Simulation summary

We ran r²SCAN + T-matrix on substitutional tin on the aluminum site (Sn(Al)) in wurtzite AlN (#186) (net charge -1 e) (remark: not checked against measurements; the defect's scattering is probably a little low; a weak resonance can come from the cell's size) and found that its resonant frequency of phonon–defect scattering is 2.4 THz. We ran r²SCAN-D4/SMD//B3LYP-D4 on the aqueous oxidation of the Si-Si bond of SiH(SiH3)2-SiH3 (a cluster model of silicon) by H2O2 with F⁻ (nonconcerted oxidation, 3 additional explicit H₂O, 1 M preformed etchant complex) (remark: this method missed its lab check; the change with temperature is unreliable) and found that its base-10 logarithm of the per-bond Eyring rate in s⁻¹ at 80 °C and a pre-associated etchant concentration of 1 mol L⁻¹ is 1.9. We ran DFT (r2SCAN) on substitutional niobium on the gallium site (Nb(Ga)) in CuAu-I ordered In₀.₅Ga₀.₅As (#115) (net spin moment: 1 μB for charge +1, 2 μB for charge 0) (remark: this method missed its lab check) and found that its (+/0) thermodynamic transition level above the valence band edge is 0.29 eV and its (+/0) thermodynamic transition level below the conduction band edge is 0.01 eV. We ran r²SCAN+rVV10 on the etch step (*N)SiF3 + HF(g) → *NH + SiF4(g) (HF breaking the last Si-N back bond; once the site has reacted with 2 HF) on (0001)-oriented β-Si₃N₄ covered by OH and NH species at respective areal densities of 6.0 and 6.0 per nm² (simulation cell of 1.50 nm²) (remark: not checked against measurements; the reference surface relaxed to a lower form; the surface is metastable, as it has a lower form) and found that its adsorption energy E_ads before reaction (negative = exothermic) is -0.68 eV, its E_rxn (non-interacting products minus non-interacting reactants) is -0.74 eV, its adsorbed product complex energy with respect to the isolated reactants is -1.04 eV and its desorption energy of the gas-phase product is 0.31 eV. When C₂H₅(a) → CH₃CH(a) + H(a) on the Si-terminated (111) face of TiSi₂, Strukturbericht C54 is calculated with optB88-vdW//rev-vdW-DF2 (remark: not checked against measurements), the ΔE_rxn (species adsorbed separately) is 0.38 eV. We ran RPBE ΔSCF on r²SCAN+rVV10 geometries on a C atom (bonded to 3 H and In; one of 3 alike) of intact adsorbed InMe3 on O/TiN(111) (1 ML in bulk-continuation N sites, 1/3 of the O present as OH) (at a coverage of 1.08/nm²) (remark: its lab check passed, but had no case like this; an idealized termination; the hole is probably overscreened in this small cell) and found that its C 1s XPS peak position on a Fermi-referenced binding-energy scale calibrated with one measured line is 284.13 eV. We ran ωB97M-V//ωB97X-D3(BJ) on gaseous Zr(NHMe)(OMe)3 (name: trimethoxo(methylamido)zirconium) and found that its contribution of nitrogen 2p atomic orbitals to the molecular orbital that loses an electron on vertical ionization is 74 %, its contribution of hydrogen 1s atomic orbitals to the molecular orbital that loses an electron on vertical ionization is 10 %, its contribution of oxygen 2p atomic orbitals to the molecular orbital that loses an electron on vertical ionization is 7 %, its contribution of zirconium 4d atomic orbitals to the molecular orbital that loses an electron on vertical ionization is 6 % and its √⟨r²⟩ of the orbital emptied upon vertical ionization is 1.6 Å. We ran hybrid DFT (HSE06) on Cu on In's site near the interface of amorphous Al2O3 on bixbyite In2O3(001) (3.7 Å into the bixbyite In2O3 from interface 1) (remark: one site in one model; shallow levels aren't counted) and found that its equilibrium charge state (EF at the VBM of bixbyite-phase In₂O₃) is 0.00 e and its stable defect charge at EF − E_VBM = Eg in bixbyite In₂O₃ is -1 e. When wurtzite-structure GaN with 8.33% of its cation sites occupied by Sc ((0001) epitaxial film, -1% biaxial strain, alloy modeled by one Ga₄₄Sc₄N₄₈ SQS) is calculated with DFT (LDA) (remark: not checked against measurements), the static dielectric constant perpendicular to c at fixed strain is 9.81 and the ε33^S (static) is 11.07. We ran DFT (r2SCAN) on interstitial O₂ in amorphous In-Ga-O (In:Ga = 1:1) (at a site next to a void, relaxing in charge state 0 to triplet O₂ with one O not bonded to any metal and the other bonded to In at 2.44 Å, Fermi level at the CBM, relative to O₂ gas) (remark: a learned potential made the glass; not checked against measurements, and a related check on crystals missed; without dispersion; one site in one model) and found that its defect formation energy, q = 0 is 0.80 eV, its defect formation energy, q = -1 is -0.01 eV and its defect formation energy, q = -2 is -0.44 eV. When a Ga atom (bonded to 5 O; 3.49 Å from the defect) at interstitial H (charge -1; as H on metal; nearest metals Ga at 1.5 Å, Ga at 2.7 Å, Ga at 2.9 Å, Ga at 3.1 Å and Ga at 3.4 Å) in amorphous Ga2O3 is calculated with LAK on r²SCAN geometries (remark: such values missed their lab check; a learned potential made the glass; usually not the lowest form at this charge), the C_Q(⁷¹Ga) is 14.8 MHz. When a Ga atom (bonded to 3 N at 1.93 to 1.94 Å; 2.0 Å from the defect's centre; 5.9 Å into the GaN from the interface at the Ga face (0001) of GaN) at an N vacancy (charge +1; 5.9 Å into the GaN from the interface at the N face (000-1) of GaN) in a stack of GaN with SiO₂ films on its polar faces is calculated with HSE06 ΔSCF (remark: atoms' shifts narrowly missed their lab check; one small model of the interface), the Ga 2p core-level shift relative to the mean binding energy inside defect-free GaN is 0.67 eV.